At the PBEsol on r2SCAN geometries level, slip by 1/3[1-100] on (0001) in aluminum nitride [P63mc] (glide set, hole-doped to 10×10²⁰ h⁺/cm³) (remark: not checked against measurements) shows a γ_usf with in-plane atomic positions held fixed and relaxation along the plane normal of 2036 mJ/m² and a GSFE at full slip (normal relaxation only) of 194 mJ/m².
At the B3LYP-D4/C-PCM with no outer waters level, [RuF(OH)3(H2O)2]- (solvent: water) (octahedral, spin multiplicity 2) shows an O–H bond length for the most positively charged H of 0.972 Å, a ZPE correction of 236.8 kJ/mol and a number of atoms directly bonded to the ruthenium atom of 6.